Compound, Symmetry, Method, Shear modulus [GPa], Modulus of elasticity in tension [GPa]
Ca₇Sn₁₆ReO₃₂, Cm, r2SCAN, 37, 96
Sr₂Nb₂O₇ (strontium pyroniobate), Cmc2₁, r2SCAN, 62, 155
Sc₂Ni₃Ge₄, Cmce, r2SCAN, 64, 165
Sc₁₆OsW₁₅N₄₈, P1, r2SCAN, 77, 204
SrGa₂O₄ (strontium gallate), P2₁, r2SCAN, 39, 99
Ca7ZnHf12O32, Cm, r2SCAN, 47, 123
Cu4Hg8Ga3RhS16, I-4, r2SCAN, 22, 59
ScAg₂Cd, Fm-3m, r2SCAN, 28, 77
Ti₂NbSn, Fm-3m, r2SCAN, 43, 117
Cu₃Hg₂In₃Te₈, P-4, r²SCAN+rVV10, 19, 50
Ca₂NBr (calcium nitride bromide), R-3m, r2SCAN, 40, 99
Nb₆GeSb, Pm-3, r2SCAN, 68, 182
Mn₆Co₅Ge, P3m1, r2SCAN, 103, 255
Sr₂CuInO₃S, P4/nmm, r2SCAN, 39, 103
ordered ZnTe₀.₁₂₅Se₀.₈₇₅, F-43m, r2SCAN, 29, 76
MgZrAl₂, P4/mmm, r2SCAN, 75, 178
Lu₂₄Cu₇FeO₄₈, P-1, r2SCAN, 76, 198
ordered BeGeAs₀.₅P₁.₅, C2, r2SCAN, 68, 161
Y₃Pd₂In₃, Cmcm, r2SCAN, 23, 62
Ni₂₁Sn₂P₆, Fm-3m, r2SCAN, 62, 168
TiTa₃Nb₃, P2₁/m, r2SCAN, 41, 114
Y4CN, Imma, r2SCAN, 46, 116
CuAlO(AsO₄), P2₁/c, r2SCAN, 37, 95
Mn₂TiSe₆, P-3m1, r²SCAN+rVV10, 21, 53
ordered Ba₀.₅Ca₀.₅Sn, Cmcm, r2SCAN, 23, 57
Cu₂GeTeSe₂, Imm2, r2SCAN, 29, 75
Nb₂Ni₃Ga, P6₃/mmc, r2SCAN, 94, 244
Pt₃₁HfS₃₂, Imm2, r2SCAN, 31, 87
MgAs₂O₆, P-31m, r2SCAN, 91, 227
CaNiAs, I41md, r2SCAN, 43, 111
Nb₇Ga₂₄Sb, P4/mmm, r2SCAN, 71, 179
HfPd5, Cmmm, r²SCAN+rVV10, 78, 206